First-principles data

rhombohedral ScB5N6 (R32, No. 155), under 1 GPa by PBE+D3(BJ) => calculated minimum vertical band gap 2.492 eV
trigonal ordered Hg0.5Zn0.5S (P3m1, No. 156) by optB88-vdW => CBM effective mass 0.07 m0
rhombohedral ordered LiTa0.5Nb0.5O3 (R3, No. 146), R3 site ordering, fraction of unlike pairs = 23% by r²SCAN (remark: doubtful: it includes the strain energy of another functional's geometry) => E_f -2.75 eV/atom
trigonal GaAlNAs (P3m1, No. 156), -1.5% uniaxial deformation along [0001] by GGA-PBE => unit cell dimension a 3.571 angstrom, cell length c 5.958 angstrom, theoretical density 4.684 g/cm^3, mean NN distance 2.100 angstrom, shortest As–X distance (X in the first shell) 2.340 angstrom, d_max from As to its first coordination shell 2.476 angstrom